AlPdAu$_2$ (P4/mmm) by r2SCAN => mean interband ε2 from 800 to 2500 nm 18
Ir$_9$Ta$_2$Sc (P4/mmm) by r2SCAN => quadrupole coupling size (Ta) 126 MHz, highest NQR line (Ta) 26.9 MHz
Pt$_5$Y$_2$B (Cm) by r2SCAN => bulk modulus 153 GPa
C$_4$H$_8$CuO$_6$ (P-1) by r2SCAN+rVV10 => mean spins with what they induce (Cu) 1 μB